Calculated properties

We ran HSE06 hybrid DFT on the La vacancy paired with a substitutional N impurity at the O site in A-lanthanum oxide (charge -3, spin 1/2, on the O site with 6 La at a mean 2.73 Å, about C1 symmetry) and found that its total spin population on the La atoms is 0.05 electrons, its total spin population on the N atoms is 0.90 electrons and its total spin population on the O atoms is 0.05 electrons.